Compound & Space group & Theory & E_f [eV/atom] \\
\hline
tetragonal Gd4ReBr4 & P4/ncc & r²SCAN+rVV10 & -1.4 \\
LiAg2NpS4 & P2/m & DFT-r2SCAN & -1.0 \\
monoclinic HfNbNiP & P21/m & DFT-r2SCAN & -0.9 \\
tetragonal Pd6GaAs & P4/mmm & DFT-r2SCAN & -0.3 \\
hexagonal Y2ZnIn3 & P63/mmc & DFT-r2SCAN & -0.5 \\
TmIn & Pm-3m & DFT-r2SCAN & -0.5 \\
monoclinic TlZnInBr4 & P21/m & r²SCAN+rVV10 & -0.9 \\
monoclinic YGa3Si & C2/m & DFT-r2SCAN & -0.3 \\
cubic Pd17Se15 & Pm-3m & DFT-r2SCAN & -0.4 \\
cubic Ti3GaN & Pm-3m & DFT-r2SCAN & -1.1 \\
tetragonal Ca2Ni4GeSb3 & P-4m2 & DFT-r2SCAN & -0.5 \\
monoclinic Rb2SrCd2Te4 & C2/m & r²SCAN+rVV10 & -1.2 \\
tetragonal ordered In0.2Ga0.8 & I4/mmm & DFT-r2SCAN & 0.1 \\
monoclinic Ca2YAu6 & C2/m & DFT-r2SCAN & -0.7 \\
orthorhombic CsCdPuSe3 & Cmcm & r²SCAN+rVV10 & -1.5 \\
CaPt3Ga4 & P4/mmm & DFT-r2SCAN & -0.8 \\